Simulation summary

Calculations on orthorhombic CTiW (Pna2₁) with PBE yield a longest W–X distance (X = first-shell neighbor) of 2.128 Å. With MACE-MPA-0 (machine-learned potential), we obtain for tetragonal HfSSi (P4/nmm) (under biaxial strain of +2% in the (001) plane) a lowest q = 0 optical phonon frequency ν_opt (minus sign if imaginary) of 89.66 cm⁻¹. Calculations on tetragonal As₂BiGa₃ (I-4m2) (using the Ga₃As₂Sb cell parameters) with PBE yield an average nearest-neighbour interatomic distance of 2.530 Å and a Bi-site bond length averaged over the 4 nearest neighbours of 2.682 Å. With PBEsol, we obtain for tetragonal ordered CdS₀.₂₅Se₀.₂₅Te₀.₅ (P-42m) a direction-averaged hole mass mh (harmonic mean) of 0.134 m0. Calculations on CdHgBr4 (P-4m2) (-0.75% biaxial strain in the (001) plane) with LDA yield an energy relative to the unstrained structure of 0.214 meV/atom and a ⟨σ∥⟩ (tension positive) of -0.137 GPa. With rSCAN, we obtain for LuHgSn (F-43m) a DOS near EF (about ±0.2 eV) of 0.593 states/eV per atom and an average vF of 6.222 10⁵ m/s. Calculations on W2MoO9 (Cmmm) (-0.75% uniaxial strain along [010]) with PBEsol yield an energy relative to the unstrained structure of 1.048 meV/atom and a σ (uniaxial, tension positive) of -2.670 GPa. Calculations on orthorhombic Fe₉GePt₂ (Cmmm) (uniaxial [100] strain of -1%) with PBE yield a net spin moment of 1.92 μB/atom.